First-principles data

We ran optB86b-vdW on Sn2CGe [P3m1] and found that its formation energy is 0.6 eV/atom. When NbTiGe₂ [R3̄m] is calculated with GGA-PBEsol, the formation energy is -0.4 eV/atom.